Simulation summary

When O-deficient site (V_O) with added F close to the a-Al2O3/a-SiO2 interface (0.5 Å into the a-Al2O3 from interface 2) is calculated with HISS (remark: one site in one model; shallow levels aren't counted), the stable charge state q at E_F = E_V (amorphous Al2O3) is 1 e and the stable charge state with the Fermi level at the conduction band minimum of a-Al2O3 is -1 e.